Simulation summary

Calculations on Li4Ni3Co(PO4)4 [No. 6] with PET-OMat corrected by r²SCAN+U, by classical dynamics at 300 K yield a linear expansion coefficient α at room temperature from MD with a DFT-corrected force field of 16.5 10⁻⁶/K.